Computed values

Q: What does HISS give for hydrogen interstitial near the heterointerface of an amorphous La2O3 film on amorphous SiO2 (1.6 Å from interface 2 inside amorphous La2O3, coordinated by 1 La + 1 O in the +1 charge state and by 4 La in the -1 state, Fermi level at the a-La2O3 valence-band maximum, isolated H2 molecule as reference) (remark: one site in one model; includes a wider rearrangement of the stack; not converged with the cell's size; its depth differs with its charge; not checked against measurements)?
A: The formation energy (q = -1) is 3.50 eV.

Q: What does HSE06 on r2SCAN geometries give for a Ga atom (bonded to 4 O; 3.81 Å from the defect) at an O vacancy (charge +2; the missing O was bonded to 3 Ga; nearest metals Ga at 1.7 Å, Ga at 2.3 Å, Ga at 2.3 Å, Ga at 3.4 Å and Ga at 3.6 Å) in non-crystalline In–Ga–Zn oxide with [In]:[Ga]:[Zn] = 1:4:1 (remark: such values missed their lab check; a learned potential made the glass; the sign means little, as η is near 1)?
A: The ⁷¹Ga quadrupolar coupling constant C_Q is 15.8 MHz.

Task: estimate the ωB97X-D3(BJ) result for the gas-phase ligand exchange Ni(acac)2 + SiH3N(CH3)2 → Ni(N(CH3)2)(acac) + SiH3OC(CH3)(CHC(CH3)(O)) (acac: acetylacetonate).
Answer: Si–N interatomic distance for the bond undergoing reaction in the second reactant 1.72 Å, Mayer's bond order for the reacting silicon-nitrogen bond in the second-listed reactant 1.11 and q_Hirshfeld(Si) in reactant 2 0.34 e

Task: estimate the HSE06 on r2SCAN+rVV10 geometries result for polar orthorhombic (Pca21) Hf0.5Zr0.5O2 with Sc on 6.25% of the cation sites and W on 3.12% of the cation sites (stress-free, one quasi-random Zr15Hf14Sc2WO64 cell, lowest unconstrained path found for polarization reversal in 32 formula units).
Answer: computed bandgap (at the transition state) 4.52 eV

Task: estimate the r2SCAN on HSE06 geometries result for the Al_Zr-Ta_Hf complex in HfZrO4 (Pc, monoclinic) (polar orthorhombic phase, alternating Hf/Zr (001) layers, charge state +1, S = 1/2, approximately C1 symmetry) (remark: a lower, rearranged state exists).
Answer: total spin population on the Al atoms -0.01 electrons, total spin population on the Hf atoms -0.01 electrons, total spin population on the O atoms 1.03 electrons, total spin population on the Ta atoms 0.00 electrons and total spin population on the Zr atoms -0.01 electrons

Q: What does LAK give for Nb_Hf in a stack of (010)-oriented m-HfO2 between (110)-oriented Mo electrodes (2.4 Å from the terminating plane of the electrode at interface 1, local bonding 1 Mo + 5 O, density per area 9.4×10¹³ cm⁻²) (remark: one site in one model; includes another atom's leaving its site; not checked against measurements)?
A: The formation energy at the electrode's Fermi level (against bcc Nb and hcp Hf) is 2.00 eV.

Task: estimate the HSE06 on r2SCAN+rVV10 geometries result for a free-standing (001) film of 6 cation layers cut from tetragonal (P42/nmc) HfO2 (indexed on a 3.6 × 3.6 × 5.2 Å cell, at +3% biaxial strain, bare) (remark: this method missed its lab check; it may have no barrier to the lower form; only metastable; the k-mesh can miss a band edge).
Answer: E_vac − E_VBM(bulk) averaged over both surfaces 8.43 eV

Task: estimate the RPBE + transition-state theory with a kT/h prefactor result for an intact Si–O bond near the interface between HfSiO4 and Si(001) (0.1 Å into the Si from interface 1, the upper (001) face of Si against HfSiO4, total charge 0, reaction: Si-O + HF → Si-F + H-O) (remark: one path at one site in one model; no saddle lies above both ends; not checked against measurements).
Answer: common logarithm of the forward rate coefficient in s⁻¹, with zero-point correction, at 125 °C -8.7 and common logarithm of the forward rate coefficient in s⁻¹, with zero-point correction, at 400 °C 0.3

Task: estimate the PBEsol on r2SCAN+rVV10 geometries result for an unsupported (0001)-oriented slab of 6 cation layers from the P-3m1 hexagonal polymorph of La2O3 (indexed on a 3.9 × 3.9 × 6.1 Å cell, 2×2 cell, bare, 2 Sr for La and 1 O vacancy per 53 Å² cell, dopants in the outermost cation layer) (remark: not checked against measurements).
Answer: solution energy (taking up rock-salt SrO and giving off hexagonal La2O3) 0.401 eV per Sr and doping-induced change in the vacuum level difference (dopant-side surface minus opposite surface) -0.24 eV

Task: estimate the r2SCAN+rVV10 result for the band of the symmetric W-F stretch of F bonded to W (one mode per cell) at the reacting site after the step O-WF5* + H2O → O-WF4(OH)* + HF (earlier: WF6 binds at O-H and loses F as HF) on amorphous InGaZnO4 with 6.9 OH per nm² (1.2 nm² cell) (remark: not checked against measurements; one small patch, and a learned potential made the glass; the product may have lower forms).
Answer: infrared band strength per cell for out-of-plane polarisation 45 km/mol

Task: estimate the r2SCAN result for BAs (F-43m, cubic) (one-dimensional strain normal to (111), laterally clamped).
Answer: true tensile stress at 1.2% strain 4.04 GPa, true tensile stress at 3% strain 9.57 GPa, true tensile stress at 6% strain 17.3 GPa, true tensile stress at 9% strain 23.2 GPa, true tensile stress at 12% strain 26.9 GPa and true tensile stress at 15% strain 27.8 GPa

Task: estimate the r2SCAN molecular dynamics result for the recoil ejection of WO from the surface of clean W(110) + 4.7 O/nm² (outward normal recoil on the WO moiety as a whole, bridging ligands shared with neighbours included, surface coordination 10 W-W/1 W-O/2 O-W, W 1.15 Å down from the highest atom, 0.85 nm² surface cell, 0 K, 16.07 eV, one trajectory, ejecta defined as the kicked atoms with ligands still bound, less any that have separated).
Answer: maximum restoring force on the departing fragment 6.01 eV/Å and rise of the departing fragment at the greatest force 0.47 Å